Q: What does r2SCAN+rVV10 give for a neutral As vacancy defect in ruarsite (RuAsS) [P2$_{1}$/c]?
A: The total magnetic moment difference (cell with one vacancy minus perfect cell) is 0.93 μB.

Task: estimate the r2SCAN meta-GGA result for a neutral Sn vacancy defect in KRhSn intermetallic [P4/nmm].
Answer: total magnetic moment difference (cell with one vacancy minus perfect cell) 0.00 μB

Q: What does r2SCAN+rVV10 give for a neutral Te vacancy defect in NaGeTe$_{2}$ [P-1]?
A: The total magnetic moment difference (cell with one vacancy minus perfect cell) is 0.00 μB.

Task: estimate the r2SCAN+rVV10 result for a neutral Se vacancy in BaGa2Se4 [Cccm].
Answer: total magnetic moment difference (cell with one vacancy minus perfect cell) 0.00 μB

Task: estimate the r2SCAN+rVV10 result for a neutral Ga vacancy defect in defect chalcopyrite mercury gallium telluride.
Answer: total magnetic moment difference (cell with one vacancy minus perfect cell) 1 μB

Q: What does r2SCAN meta-GGA give for a neutral C vacancy defect in rock salt titanium monocarbide?
A: The total magnetic moment difference (cell with one vacancy minus perfect cell) is 0.00 μB.

Q: What does r2SCAN meta-GGA give for a neutral Li vacancy defect in Li$_{2}$Ag$_{5}$Cd intermetallic [Pbam]?
A: The total magnetic moment difference (cell with one vacancy minus perfect cell) is 0.00 μB.

Q: What does r2SCAN meta-GGA give for a neutral N vacancy defect in Ca$_{7}$SiN$_{6}$ [Pbcn]?
A: The total magnetic moment difference (cell with one vacancy minus perfect cell) is 1 μB.

Q: What does r2SCAN meta-GGA give for a neutral O vacancy defect in strontium vanadium oxide (Sr$_{8}$V$_{6}$O$_{19}$) [Amm2]?
A: The total magnetic moment difference (cell with one vacancy minus perfect cell) is 1.03 μB.

Task: estimate the r2SCAN meta-GGA result for a neutral O vacancy in Y2IrO6 [P212121].
Answer: total magnetic moment difference (cell with one vacancy minus perfect cell) 0.08 μB

Q: What does r2SCAN meta-GGA give for a neutral N vacancy defect in calcium indium nitride (Ca$_{19}$In$_{8}$N$_{7}$) [Fm-3m]?
A: The total magnetic moment difference (cell with one vacancy minus perfect cell) is 0.00 μB.

Task: estimate the r2SCAN meta-GGA result for a neutral N vacancy defect in ordered Hf$_{0.8}$Zr$_{0.2}$N [R-3m].
Answer: total magnetic moment difference (cell with one vacancy minus perfect cell) 0.00 μB

Task: estimate the HSE06 hybrid DFT result for a neutral O vacancy defect in AgGaO$_{2}$ (silver gallium oxide) [Pna2$_{1}$].
Answer: total magnetic moment difference (cell with one vacancy minus perfect cell) 0.00 μB

Q: What does r2SCAN meta-GGA give for a neutral La vacancy defect in B1 lanthanum monoselenide?
A: The total magnetic moment difference (cell with one vacancy minus perfect cell) is 0.00 μB.

Q: What does r2SCAN meta-GGA give for a neutral Nb vacancy in ZrNb [P4/nmm]?
A: The total magnetic moment difference (cell with one vacancy minus perfect cell) is 0.00 μB.

Q: What does r2SCAN meta-GGA give for a neutral O vacancy in Ca2RuO4 [Pbca]?
A: The total magnetic moment difference (cell with one vacancy minus perfect cell) is 0.00 μB.

Q: What does r2SCAN meta-GGA give for a neutral Ag vacancy in AgZnGaS3 [Cm]?
A: The total magnetic moment difference (cell with one vacancy minus perfect cell) is 0.00 μB.

Task: estimate the r2SCAN+rVV10 result for a neutral Zn vacancy defect in ZnInAsTe [Pmm2].
Answer: total magnetic moment difference (cell with one vacancy minus perfect cell) 0.00 μB

Task: estimate the r2SCAN+rVV10 result for a neutral Te vacancy defect in LaOTeSe$_{2}$ [P4/nmm].
Answer: total magnetic moment difference (cell with one vacancy minus perfect cell) 0.00 μB

Task: estimate the r2SCAN meta-GGA result for a neutral S vacancy defect in barium lanthanum gold sulfide (BaLaAuS$_{3}$) [Cmcm].
Answer: total magnetic moment difference (cell with one vacancy minus perfect cell) 0.00 μB

Q: What does r2SCAN meta-GGA give for a neutral C vacancy in Ta2Nb2C3 [C2/m]?
A: The total magnetic moment difference (cell with one vacancy minus perfect cell) is 0.00 μB.

Q: What does r2SCAN+rVV10 give for a neutral S vacancy defect in NaBiS$_{2}$ (sodium bismuth sulfide) [R-3m]?
A: The total magnetic moment difference (cell with one vacancy minus perfect cell) is 0.00 μB.

Task: estimate the r2SCAN+rVV10 result for a neutral Te vacancy in AgGaTe2 [I-42d].
Answer: total magnetic moment difference (cell with one vacancy minus perfect cell) 0.00 μB

Q: What does r2SCAN meta-GGA give for a neutral Mg vacancy in Mg3Ir2In2 [P63/mmc]?
A: The total magnetic moment difference (cell with one vacancy minus perfect cell) is 0.00 μB.

Task: estimate the r2SCAN meta-GGA result for a neutral Al vacancy defect in potassium sodium aluminum arsenide (K$_{2}$NaAlAs$_{2}$) [Ibam].
Answer: total magnetic moment difference (cell with one vacancy minus perfect cell) 3 μB

Q: What does r2SCAN+rVV10 give for a neutral Ag vacancy defect in cesium silver titanium telluride (Cs$_{2}$Ag$_{2}$TiTe$_{4}$) [C222]?
A: The total magnetic moment difference (cell with one vacancy minus perfect cell) is 0.00 μB.

Task: estimate the r2SCAN meta-GGA result for a neutral N vacancy defect in lithium tantalum nitride (LiTa$_{2}$N$_{3}$) [Immm].
Answer: total magnetic moment difference (cell with one vacancy minus perfect cell) 0.00 μB

Task: estimate the r2SCAN meta-GGA result for a neutral C vacancy defect in titanium tantalum carbide (TiTaC$_{2}$) [R-3m].
Answer: total magnetic moment difference (cell with one vacancy minus perfect cell) 0.00 μB

Task: estimate the r2SCAN meta-GGA result for a neutral O vacancy defect in ilmenite-type zinc metagermanate [R-3].
Answer: total magnetic moment difference (cell with one vacancy minus perfect cell) 0.00 μB

Q: What does r2SCAN+rVV10 give for a neutral Sn vacancy defect in rubidium magnesium tin telluride (Rb$_{2}$MgSnTe$_{4}$) [I-42m]?
A: The total magnetic moment difference (cell with one vacancy minus perfect cell) is 0.00 μB.

Task: estimate the r2SCAN meta-GGA result for a neutral W vacancy in WRu2 [I41/amd].
Answer: total magnetic moment difference (cell with one vacancy minus perfect cell) 0.00 μB

Task: estimate the HSE06 hybrid DFT result for a neutral Se vacancy in MgCdZn2Se4 [I-42m].
Answer: total magnetic moment difference (cell with one vacancy minus perfect cell) 0.00 μB